DFT results

| crystal | symmetry | case | functional | remark | E_f [eV per atom] |
|---|---|---|---|---|---|
| MnSe2 | Pa-3 | spins ferromagnetic | SCAN | doubtful | -0.48 |
| BaZnVO4 | I4mm | - | DFT (LDA) | - | -2.30 |
| GdCrB3C | Pbam | - | PBE+U | - | -0.41 |
| HfNb2CrC4 | R3m | - | DFT (LDA) | doubtful: it includes the strain energy of another functional's geometry | -0.52 |
| ordered Ta0.5Nb0.5N | P-62m | - | SevenNet-0 (machine-learned potential) | - | -1.01 |
| ZnTiH6 | Imma | - | DFT-PBEsol | doubtful: it includes the strain energy of another functional's geometry | 0.05 |
| Sc3TiN4 | Pm-3m | - | WC | - | -2.34 |
| Li2CSe3 | C2/m | - | SevenNet-0 (machine-learned potential) | - | -0.27 |
| In5Ga3Te8 | C2 | - | DFT-PBEsol | - | -0.23 |
| Ag3IBr2 | P-3m1 | - | RPBE | - | -0.37 |
| CuZn2O3 | Cm | - | SevenNet-0 (machine-learned potential) | - | -1.10 |
| Zr5AgSn3 | P63/mcm | - | DFT-PBEsol | - | -0.58 |